First-principles data

r²SCAN+rVV10 run on monoclinic Ba2BiTaO6, (111) facet finished: surface energy per unit area = 0.75 J m-2
r²SCAN run on AgCd15Be8O24 in P1, (010) surface finished: surface energy per unit area = 0.97 J m-2